First-principles data

Q: What does PBEsol on r2SCAN geometries give for a single interstitial La atom in a-Si4O5N2 (net charge +1, Fermi energy at midgap, cell average over ground-state sites) (remark: not checked against measurements; a learned potential made the glass)?
A: The solution energy (against bulk La) is -2.46 eV and the solution energy (against a free La atom) is -7.21 eV.

Task: estimate the r2SCAN ΔSCF on r2SCAN+rVV10 geometries result for a surface O atom (bonded to 3 Al, and to Ti of the adsorbate; 0.1 Å below the adsorbate-free surface's top heavy atom; one of 3 alike) beside intact adsorbed TiF4 on bare α-Al2O3(0001) (coverage 0.73 per nm²) (remark: its lab check passed, but had no case like this; partly dissociated, with a bond stretched by over 18%).
Answer: core-level O 1s binding energy (from the vacuum level of the adsorbate-free surface, calibrated to one measured line) 536.40 eV, core-level O 1s binding-energy shift (relative to the substrate's own line) 1.07 eV, initial-state part of the O 1s shift (relative to the substrate's own line) 1.15 eV and final-state (screening) part of the O 1s shift (relative to the substrate's own line) -0.08 eV

Q: What does ωB97X-D3(BJ) give for the saddle point for the gas-phase GeH3I + HI → GeH2I2 + H2 protonolysis reaction (via the spin-singlet route)?
A: The Ge-H distance (breaking bond) is 1.79 Å, the Ge-H Mayer bond order (breaking bond) is 0.36, the H-I distance (breaking bond) is 2.16 Å, the H-I Mayer bond order (breaking bond) is 0.23, the Ge-I distance (forming bond) is 2.93 Å and the Ge-I Mayer bond order (forming bond) is 0.58.

Task: estimate the r2SCAN with HSE06 band edges result for substitutional Bi on the Al site in Al3InP4 (P-43m, no. 215) (alloy with an ordered atomic arrangement).
Answer: highest stable charge 2 e and lowest stable charge 0.00 e

Task: estimate the RPBE//r2SCAN+rVV10 result for the reaction Al* + 3 F* + Hdmae(g) → AlF2(dmae)(g) + HF(g) (dmae = 2-dimethylaminoethoxide) at the added Al atom (originally bonded to 5 F) on α-AlF3(01-12) with one added AlF3 unit (1.92 nm² cell) (remark: r2SCAN+rVV10 missed its lab check on which materials etch).
Answer: overall reaction energy per atom removed 1.30 eV

Task: estimate the harmonic transition-state theory on optB88-vdW//rev-vdW-DF2 result for the reaction MoCp2Cl2* → MoCp2Cl* + Cl* on Mo(110) precovered with 1.7 (Cp) per nm² (surface cell area 1.75 nm²) (remark: the same calculation in rev-vdW-DF2 missed its lab check on clean surfaces' barriers; the path may rise further; any barrier to entering the layer is left out; only an estimate, as no saddle converged; may be too fast, as any rise to the separated fragments isn't counted; further bonds break past the saddle).
Answer: log10 of the reaction probability per collision from the gas (300 °C, if the layer doesn't block it) 0.0

Task: estimate the PBEsol on HSE06 geometries result for Pt on Si's site next to Se on Si's site in diamond cubic Si (Fd-3m) (charge 0, spin 1, about C3v symmetry, nucleus: Si with 4 Si at 2.35 to 2.36 Å, 6.0 Å from the atom with the most spin, mean of 3 alike) (remark: the ground state is unsure; a mean over unlike nuclei or directions; not a gapped ground state in this method; sensitive to the k-mesh).
Answer: net spin on the atom (in its Voronoi cell) 0.008 electrons

Task: estimate the r2SCAN+rVV10 result for pristine hexagonal-phase La2O3(0001) slab after HCl adsorption at 7.5 per nm² (1.20 nm² surface cell) (remark: a rebuilt layer, which a real surface needn't reach; from a provisional projection).
Answer: mean Cl-La ICOHP (added Cl bonded to 3 La) -2.13 eV and mean Cl-La bond order ICOBI (added Cl bonded to 3 La) 0.33